Computed values

[r²SCAN] amorphous InGaZnO4, Zn atom (with a share of the trapped electrons; neighbours O at 1.99, 2.02 and 2.03 Å; nearest metal In at 2.55 Å; 5.51 Å from the defect) at interstitial H (charge -1; as a hydroxyl; nearest metals Zn at 2.5 Å, Ga at 2.6 Å, Ga at 2.6 Å, Zn at 2.7 Å and In at 3.0 Å) (remark: such values missed their lab check; a learned potential made the glass; it may ionize in a larger cell; metals trap two of the electrons, and in HSE06 such forms are almost never as stable as charge +1; includes a lasting rearrangement of the glass): quadrupole coupling C_Q of ⁶⁷Zn = -12.1 MHz, field-gradient asymmetry η = 0.32
[r²SCAN] amorphous indium gallium zinc oxide with an atomic ratio of In:Ga:Zn = 4:2:3, Zn atom (bonded to 4 O; 2.46 Å from the defect) at interstitial H (charge +1; as a hydroxyl; nearest metals Zn at 2.4 Å, Zn at 2.5 Å, Ga at 2.6 Å, In at 2.7 Å and In at 2.8 Å) (remark: such values missed their lab check; a learned potential made the glass): quadrupole coupling C_Q of ⁶⁷Zn = 22.3 MHz, field-gradient asymmetry η = 0.56
[r²SCAN] amorphous indium gallium zinc oxide with an atomic ratio of In:Ga:Zn = 3:1:2, Zn atom (bonded to 4 O at 1.91 to 1.99 Å), pristine, quenched model 2 (remark: such values missed their lab check; a learned potential made the glass): quadrupole coupling C_Q of ⁶⁷Zn = -19.3 MHz, field-gradient asymmetry η = 0.59
[r²SCAN] amorphous Ga-Zn oxide (Ga:Zn = 2:1), Zn atom (bonded to 4 O at 1.99 to 2.03 Å), defect-free, quenched sample 2 (remark: such values missed their lab check; a learned potential made the glass): quadrupole coupling C_Q of ⁶⁷Zn = 8.4 MHz, field-gradient asymmetry η = 0.88
[r²SCAN] a-InZnO (In:Zn = 1:5), Zn atom (bonded to 4 O; to 5 O without the defect; 2.65 Å from the defect) at interstitial H (charge -1; as a hydroxyl; nearest metals Zn at 2.4 Å, Zn at 2.5 Å, Zn at 2.5 Å, Zn at 2.6 Å and Zn at 2.7 Å) (remark: such values missed their lab check; a learned potential made the glass; metals trap two of the electrons, and in HSE06 such forms are almost never as stable as charge +1; includes a lasting rearrangement of the glass): quadrupole coupling C_Q of ⁶⁷Zn = 16.8 MHz, field-gradient asymmetry η = 0.07
[HSE06 on r²SCAN geometries] amorphous indium gallium zinc oxide with an atomic ratio of In:Ga:Zn = 3:2:1, Zn atom (bonded to 4 O; to 5 O without the defect; 2.44 Å from the defect) at interstitial H (charge -1; as H on metal; nearest metals Ga at 1.8 Å, In at 2.0 Å, Zn at 2.4 Å, In at 2.5 Å and Ga at 2.8 Å) (remark: such values missed their lab check; a learned potential made the glass; usually not the lowest form at this charge; includes a lasting rearrangement of the glass): quadrupole coupling C_Q of ⁶⁷Zn = -21.0 MHz
[LAK on r²SCAN geometries] amorphous indium gallium zinc oxide with an atomic ratio of In:Ga:Zn = 5:1:3, Zn atom (bonded to 4 O; 3.92 Å from the defect) at an O vacancy (charge 0; the missing O was bonded to 3 In and 1 Zn; nearest metals Zn at 1.6 Å, In at 2.0 Å, In at 2.2 Å, In at 2.4 Å and In at 3.6 Å) (remark: such values missed their lab check; a learned potential made the glass; it may ionize in a larger cell): quadrupole coupling C_Q of ⁶⁷Zn = 17.0 MHz
[r²SCAN with semicore states] a-GaZnO (Ga:Zn = 1:2), Zn atom (bonded to 4 O at 1.93 to 2.03 Å), pristine, quenched model 1 (remark: such values missed their lab check; a learned potential made the glass): quadrupole coupling C_Q of ⁶⁷Zn = -14.9 MHz